Simulation summary

1. LaYSc2O6 in R3: RPBE electron effective mass m* 1.64 m₀
2. alpha-Sn in Fd-3m, (001) surface, 6.5 Å film, hydrogen-capped: PBEsol ionization potential (IP) 5.03 eV
3. MnMoO$_{4}$ in P2/c, (001)-oriented surface, 4.7 Å thick: r²SCAN (remark: not the ground state; doubtful: it includes the strain energy of another functional's geometry) surface energy 0.70 J m-2
4. zinc-blende CdO, (110)-oriented surface, 3.6 Å thick: PBE+D3 surface energy 0.94 J m-2 [experimental value: CdO (Fm-3m): mean surface energy 0.5 J/m² (rough surface enthalpy from heat of dissolution of powder, heat of solution calorimetry)]